r2SCAN+rVV10 with HSE06 band edges run on rhombohedral ZnPtF₆(01-12) with a rhombohedral NiS(02-21) overlayer (remark: this method failed a lab check: a barrier's change between two metals on one substrate) finished: Ec − EF at the interface = 1.34 eV, EF − Ev at the interface = 2.92 eV
r2SCAN+rVV10 with HSE06 band edges run on tetragonal Ga₂AsP(100) [zincblende (110)] with a trigonal Co₂AlSi₂(11-20) overlayer, fit 2 (remark: this method failed a lab check: a barrier's change between two metals on one substrate) finished: Ec − EF at the interface = 0.985 eV, EF − Ev at the interface = 0.774 eV
r2SCAN+rVV10 with HSE06 band edges run on I4/mmm MoSi2(110) on I-42m Ag2ZnSnS4(001) (remark: this method failed a lab check: a barrier's change between two metals on one substrate) finished: Ec − EF at the interface = 0.465 eV, EF − Ev at the interface = 0.860 eV
r2SCAN+rVV10 with HSE06 band edges run on cubic ScPdSb(110) with an antifluorite Ir₂P(110) overlayer (remark: this method failed a lab check: a barrier's change between two metals on one substrate) finished: Ec − EF at the interface = 0.513 eV, EF − Ev at the interface = -0.113 eV
r2SCAN+rVV10 with HSE06 band edges run on orthorhombic MgB₇(011) with a cubic Laves phase ZrW₂(110) overlayer (remark: this method failed a lab check: a barrier's change between two metals on one substrate) finished: Ec − EF at the interface = 0.736 eV, EF − Ev at the interface = 1.42 eV
r2SCAN+rVV10 with HSE06 band edges run on Rh(001) on top of YTaO₄(−111) finished: Ec − EF at the interface = 2.29 eV
r2SCAN with HSE06 band edges run on Y on GaP(001) (remark: this method failed a lab check: a barrier's change between two contacts on one III–V crystal; this method failed a lab check: a barrier's change between two nitrides or other such compounds on Si or Ge) finished: Ec − EF at the interface = 0.790 eV, EF − Ev at the interface = 1.44 eV
r2SCAN+rVV10 with HSE06 band edges run on cubic CdS(111)A with a hexagonal Ti₂AlC(0001) overlayer (remark: this method failed a lab check: a barrier's change between two metals on one substrate) finished: Ec − EF at the interface = -0.187 eV, EF − Ev at the interface = 2.30 eV
r2SCAN+rVV10 with HSE06 band edges run on SiO₂(101) (I-42d) with a hexagonal Sr(0001) overlayer, fit 2 (remark: this method failed a lab check: a barrier's change between two metals on one substrate) finished: Ec − EF at the interface = 1.61 eV, EF − Ev at the interface = 6.21 eV
r2SCAN+rVV10 with HSE06 band edges run on Ta(110) on top of AlF₃(11−20) finished: Ec − EF at the interface = 3.45 eV
r2SCAN+rVV10 with HSE06 band edges run on Fm-3m Ca(110) on P213 RuGe(110) (remark: this method failed a lab check: a barrier's change between two metals on one substrate) finished: Ec − EF at the interface = 0.370 eV, EF − Ev at the interface = 0.180 eV
r2SCAN+rVV10 with HSE06 band edges run on cubic FeSi(100) with a fcc Rh(100) overlayer (remark: this method failed a lab check: a barrier's change between two metals on one substrate) finished: Ec − EF at the interface = 0.793 eV, EF − Ev at the interface = 0.663 eV
r2SCAN+rVV10 with HSE06 band edges run on P6/mmm TiB2(0001) on Fm-3m Cs2GeF6(111) (remark: this method failed a lab check: a barrier's change between two metals on one substrate) finished: Ec − EF at the interface = 0.659 eV, EF − Ev at the interface = 8.13 eV
r2SCAN+rVV10 with HSE06 band edges run on trigonal ZrSe₂(0001) with a MoSi2-type TaNi₂(110) overlayer (remark: this method failed a lab check: a barrier's change between two metals on one substrate) finished: Ec − EF at the interface = 0.145 eV, EF − Ev at the interface = 0.700 eV
r2SCAN+rVV10 with HSE06 band edges run on Ni(111) on SiO2(001) (α-cristobalite structure) finished: Ec − EF at the interface = 3.40 eV [observed: Ni on SiO2 (amorphous): Schottky barrier for electrons 3.65 eV (film)]
r2SCAN+rVV10 with HSE06 band edges run on cubic SrO(100) with a tetragonal TiAl(110) overlayer (remark: this method failed a lab check: a barrier's change between two metals on one substrate) finished: Ec − EF at the interface = 0.724 eV, EF − Ev at the interface = 4.05 eV
r2SCAN with HSE06 band edges run on Sm/CdTe(110) interface (remark: this method failed a lab check: a barrier's change between two contacts on one III–V crystal; this method failed a lab check: a barrier's change between two nitrides or other such compounds on Si or Ge; 4f levels left out) finished: Ec − EF at the interface = -0.144 eV, EF − Ev at the interface = 1.39 eV
r2SCAN+rVV10 with HSE06 band edges run on scheelite-type SrZnF₄(112) with a tetragonal YB₄(100) overlayer (remark: this method failed a lab check: a barrier's change between two metals on one substrate) finished: Ec − EF at the interface = 1.46 eV, EF − Ev at the interface = 6.20 eV
r2SCAN with hybrid band edges run on a-Hf₀.₇Ta₀.₃O₁.₃₁N₀.₅₆ gate dielectric on GaN (remark: a learned potential made the glass; this method failed a lab check: barrier for electrons) finished: electron injection barrier = 0.848 eV
r2SCAN with HSE06 band edges run on CoSi2 on AlGaAs2(001) (remark: this method failed a lab check: a barrier's change between two contacts on one III–V crystal; this method failed a lab check: a barrier's change between two nitrides or other such compounds on Si or Ge) finished: Ec − EF at the interface = 1.00 eV, EF − Ev at the interface = 0.735 eV
r2SCAN+rVV10 with HSE06 band edges run on rhombohedral CaCO₃(10-14) with a NaCl-type HoAs(100) overlayer (remark: this method failed a lab check: a barrier's change between two metals on one substrate; 4f levels left out) finished: Ec − EF at the interface = 2.80 eV, EF − Ev at the interface = 4.33 eV
r2SCAN+rVV10 with HSE06 band edges run on Fm-3m TiN(100) on Pnma InSbS3(001) (remark: this method failed a lab check: a barrier's change between two metals on one substrate) finished: Ec − EF at the interface = 0.128 eV, EF − Ev at the interface = 2.02 eV
r2SCAN+rVV10 with HSE06 band edges run on monoclinic La₂Si₂O₇(001) with a hexagonal Mg(10-10) overlayer, fit 3 (remark: this method failed a lab check: a barrier's change between two metals on one substrate) finished: Ec − EF at the interface = 1.43 eV, EF − Ev at the interface = 5.52 eV
r2SCAN with HSE06 band edges run on GdSi on Si(001) (remark: this method failed a lab check: a barrier's change on adding atoms; 4f levels left out) finished: Ec − EF at the interface = 0.333 eV, EF − Ev at the interface = 0.786 eV
r2SCAN+rVV10 with HSE06 band edges run on P63/mmc Re(0001) on R-3m RbHoSe2(0001) (remark: this method failed a lab check: a barrier's change between two metals on one substrate; 4f levels left out) finished: Ec − EF at the interface = 2.51 eV, EF − Ev at the interface = 0.0519 eV
r2SCAN+rVV10 with HSE06 band edges run on perovskite PrScO₃(101) with a face-centered cubic Ag(100) overlayer, fit 3 (remark: this method failed a lab check: a barrier's change between two metals on one substrate; 4f levels left out) finished: Ec − EF at the interface = 3.27 eV, EF − Ev at the interface = 2.79 eV
r2SCAN+rVV10 with HSE06 band edges run on hexagonal MnTe(0001) with a hexagonal Mg(0001) overlayer (remark: this method failed a lab check: a barrier's change between two metals on one substrate) finished: Ec − EF at the interface = 0.526 eV, EF − Ev at the interface = 0.540 eV
r2SCAN+rVV10 with HSE06 band edges run on tetragonal ZrO₂(001) with a fcc Pt(100) overlayer, fit 2 (remark: this method failed a lab check: a barrier's change between two metals on one substrate) finished: Ec − EF at the interface = 2.03 eV, EF − Ev at the interface = 3.66 eV
r2SCAN+rVV10 with HSE06 band edges run on orthorhombic Sb₂S₃(100) with a cubic ZrMo₂(110) overlayer, fit 2 (remark: this method failed a lab check: a barrier's change between two metals on one substrate) finished: Ec − EF at the interface = 0.604 eV, EF − Ev at the interface = 1.18 eV
r2SCAN with HSE06 band edges run on Fe₃Si/ZnSe(110) interface (remark: this method failed a lab check: a barrier's change between two contacts on one III–V crystal; this method failed a lab check: a barrier's change between two nitrides or other such compounds on Si or Ge) finished: Ec − EF at the interface = 0.993 eV, EF − Ev at the interface = 1.30 eV
r2SCAN+rVV10 with HSE06 band edges run on orthorhombic YFeO₃(001) with a fcc Pd(110) overlayer (remark: this method failed a lab check: a barrier's change between two metals on one substrate) finished: Ec − EF at the interface = 1.57 eV, EF − Ev at the interface = 2.06 eV
r2SCAN+rVV10 with HSE06 band edges run on tetragonal LuVO₄(100) with a delafossite PtCoO₂(01-12) overlayer (remark: this method failed a lab check: a barrier's change between two metals on one substrate) finished: Ec − EF at the interface = 0.914 eV, EF − Ev at the interface = 3.51 eV